Calculated properties

When hexagonal CuScO2(11-20) with a rocksaline MgMoN2(10-12) overlayer is calculated with r2SCAN+rVV10, the work of separation (WoS) is 1.08 J/m2, the shortest interatomic distance across the interface is 2.07 Å and the interfacial dipole shift is 0.759 eV.

We ran r2SCAN+rVV10 with HSE06 band edges on monolayer Mo0.5W0.5S2 stacked on monolayer MgAl2S4 (remark: this method failed a lab check: barrier for holes) and found that its VBO (MgAl2S4 − Mo0.5W0.5S2) is 0.0875 eV.

We ran a dielectric-dependent hybrid + SOC on the interface of LaGaO3 with LaAl0.75Y0.25O3 (substrate: LaAl0.75Y0.25O3(001)) and found that its VBO (LaGaO3 − LaAl0.75Y0.25O3) is -0.0491 eV, its calculated band gap of LaGaO3 is 5.78 eV and its calculated band gap of LaAl0.75Y0.25O3 is 6.39 eV.

We ran r2SCAN+rVV10 on cubic CdS(110) with a cubic SrF2(110) overlayer and found that its work of separation (WoS) is 0.727 J/m2, its shortest interatomic distance across the interface is 2.30 Å and its interfacial dipole shift is -1.64 eV.

We ran r2SCAN+rVV10 with HSE06 band edges on rhombohedral TlSbTe2(11-20)/tetragonal ZnF2(100) and found that its VBO (TlSbTe2 − ZnF2) is 4.45 eV and its CBO (TlSbTe2 − ZnF2) is -1.59 eV.

When orthorhombic Ag3PS4(010) with a monoclinic CuAl(001) overlayer is calculated with r2SCAN+rVV10, the shortest interatomic distance across the interface is 2.21 Å and the interfacial dipole shift is -0.939 eV.

When Fm-3m Pt(100) on I4/mmm Na4OI2(001), fit 2 is calculated with r2SCAN+rVV10 (remark: this method failed a lab check: work of separation), the work of separation (WoS) is 0.970 J/m2.

We ran r2SCAN+rVV10 on antifluorite Rh2P(110) with an antifluorite Ir2P(110) overlayer, fit 2 and found that its work of separation (WoS) is 4.65 J/m2, its shortest interatomic distance across the interface is 2.38 Å and its contact potential difference V_CPD is 0.261 eV.

We ran r2SCAN+rVV10 on cubic BaSnO3(100) with a tetragonal BiOF(001) overlayer and found that its work of separation (WoS) is 0.758 J/m2, its shortest interatomic distance across the interface is 2.21 Å and its interfacial dipole shift is -0.678 eV.

When orthorhombic RbO(011)/chalcopyrite CuAlTe2(110), fit 2 is calculated with r2SCAN+rVV10 with HSE06 band edges, the VBO (RbO − CuAlTe2) is 0.376 eV and the CBO (RbO − CuAlTe2) is 1.76 eV.

When a cubic SrHg(100) contact to rhombohedral MgAl2Se4(0001), fit 2 is calculated with r2SCAN+rVV10 with HSE06 band edges (remark: this method failed a lab check: a barrier's change between two metals on one substrate), the Schottky barrier Φn is -0.226 eV and the Schottky barrier Φp is 2.18 eV.

We ran r2SCAN+rVV10 with HSE06 band edges on P213 CoSi(110) on Cmcm La3TaO7(001) (remark: this method failed a lab check: a barrier's change between two metals on one substrate) and found that its Schottky barrier Φn is 1.80 eV and its Schottky barrier Φp is 3.12 eV.

When a fcc Au(111) contact to tetragonal TlAlF4(001) is calculated with r2SCAN+rVV10 with HSE06 band edges (remark: this method failed a lab check: a barrier's change between two metals on one substrate), the Schottky barrier Φn is 2.79 eV and the Schottky barrier Φp is 2.47 eV.

We ran a dielectric-dependent hybrid + SOC on the interface of CaSnO3 with Ca0.5Pb0.5SnO3 (substrate: BaTiO3(001)) and found that its VBO (CaSnO3 − Ca0.5Pb0.5SnO3) is -1.50 eV, its calculated band gap of CaSnO3 is 4.80 eV and its calculated band gap of Ca0.5Pb0.5SnO3 is 3.38 eV.

When a bcc Ta(111) contact to trigonal SrMg2Bi2(0001) is calculated with r2SCAN+rVV10 with HSE06 band edges (remark: this method failed a lab check: a barrier's change between two metals on one substrate), the Schottky barrier Φn is 0.0661 eV.

We ran r2SCAN+rVV10 on monoclinic HfS3(001) with a rhombohedral NiS(10-11) overlayer and found that its shortest interatomic distance across the interface is 2.27 Å and its interfacial dipole shift is 0.631 eV.

We ran r2SCAN on Fe2VSi [Fm-3m] and found that its magnetic moment is 0.0 μ_B/atom.

We ran r2SCAN+rVV10 with HSE06 band edges on hexagonal WSe2(0001)/tetragonal BaTiO3(100) and found that its VBO (WSe2 − BaTiO3) is 1.96 eV and its CBO (WSe2 − BaTiO3) is 0.0929 eV.

We ran r2SCAN+rVV10 with HSE06 band edges on orthorhombic TlI(001)/orthorhombic InVO4(010), fit 2 and found that its VBO (TlI − InVO4) is 2.83 eV and its CBO (TlI − InVO4) is 0.435 eV.

When chalcopyrite CaGeN2(001) with a cubic Nb3Sn(100) overlayer is calculated with r2SCAN+rVV10, the shortest interatomic distance across the interface is 2.04 Å and the interfacial dipole shift is 0.874 eV.

We ran r2SCAN+rVV10 on tetragonal CuInSe2(110) with a cubic KBr(110) overlayer and found that its work of separation (WoS) is 0.351 J/m2, its shortest interatomic distance across the interface is 2.71 Å and its interfacial dipole shift is -1.63 eV.

When TiO2(112) [I41/amd] with a rhombohedral La4Ti3O12(10-14) overlayer is calculated with r2SCAN+rVV10, the work of separation (WoS) is 1.51 J/m2, the shortest interatomic distance across the interface is 1.87 Å and the interfacial dipole shift is -1.80 eV.

We ran r2SCAN+rVV10 with HSE06 band edges on a fcc Pd(111) contact to trirutile MgSb2O6(001) (remark: this method failed a lab check: a barrier's change between two metals on one substrate) and found that its Schottky barrier Φn is 1.11 eV and its Schottky barrier Φp is 2.16 eV.

We ran r2SCAN+rVV10 with HSE06 band edges on HfNI on InSe (remark: this method failed a lab check: barrier for holes) and found that its VBO (InSe − HfNI) is -1.20 eV.